Simulation summary

Formula  Functional  Remark  Activation barrier with respect to the separately adsorbed reactants [eV]
surface step CHCCHCHCHCCH* + O* → CHCCHCHCHCC* + OH* on the (100) face of rhodium  optB88-vdW//rev-vdW-DF2  the same calculation in rev-vdW-DF2 missed its lab check  1.37